{"compound": "matlockite-type bismuth(III) oxychloride", "system": "under uniaxial strain of -1% in the [001] direction", "method": "HSE06@PBE", "theoretical smallest valence-to-conduction band gap at the same k-point [eV]": 4.037, "experiment": "unstrained BiOCl (P4/nmm): smallest direct gap 3.5 eV (298 K, optical absorption)"}
{"compound": "α-trigermanium tetranitride", "system": "uniaxially strained by +2% along [0001], zero transverse strain", "method": "HSE06@PBE", "theoretical smallest valence-to-conduction band gap at the same k-point [eV]": 3.296}
{"compound": "trigonal ordered In0.25Ga0.75Te", "space_group": "P3m1", "system": "uniaxially strained by +2% along [1-100], zero transverse strain", "method": "PBE+D3(BJ)", "remark": "doubtful: the gap is so narrow that the bands may be crossed or inverted", "theoretical smallest valence-to-conduction band gap at the same k-point [eV]": 0.106}
{"compound": "trigonal ordered WS0.5Se1.5", "space_group": "P3m1", "method": "GFN1-xTB (tight binding)", "theoretical smallest valence-to-conduction band gap at the same k-point [eV]": 1.264}